Computed values

Fe9Mo3Co2 (Amm2, #38), at 10 GPa; DFT (r2SCAN) (remark: doubtful); volume 11.9 Å^3/atom
spinel ZnGa2O4 (Fd-3m), +1.6% uniaxial strain along [001]; GFN1-xTB (tight binding); volume 11.7 Å^3/atom
CoAgCu5 (R3m, #160); SevenNet-0 (machine-learned potential); volume 12.7 Å^3/atom
RbCdInI4Br2 (C2, #5), -0.75% biaxial strain in the (001) plane; hybrid DFT (HSE06); volume 43.0 Å^3/atom
FeCoPt (P63/mmc, #194), at 6 GPa; DFT (PBEsol); volume 12.2 Å^3/atom
NiAs-type BaO; DFT (r2SCAN); volume 20.5 Å^3/atom
GaSb3S3Te3 (Pm, #6); rev-vdW-DF2; volume 27.5 Å^3/atom
TiSn3SSe7 (P3m1, #156), +0.75% biaxial strain in the (0001) plane; r2SCAN+D3(BJ); volume 25.1 Å^3/atom